First-principles data

compound; system; theory; d_TS(H–Mo) of the bond formed in the reaction [Å]; d_TS(O–Si) of the bond formed in the reaction [Å]; Si–H separation at the saddle point for the bond that breaks [Å]; TS imaginary frequency (lower bound) [cm^-1]
H-capped silicon (100)-(2×1) surface, one H on each atom of the dimers; reaction Si-H* + MoOF4 → Si-(MoOF4·H)*, in-plane cell area 1.18 nm²; r2SCAN+rVV10; 1.89; 2.04; 1.62; 164